First-principles data

Sc$_2$Ge$_2$Se$_2$S$_3$ [P3m1, no. 156] by LDA (VWN) (remark: doubtful: it includes the strain energy of another functional's geometry) -> excess enthalpy over a mechanical mixture of P$\bar{3}$m1 Sc$_2$Ge$_2$Se$_5$ and P$\bar{3}$m1 Sc$_2$Ge$_2$S$_5$ 11.47 meV atom⁻¹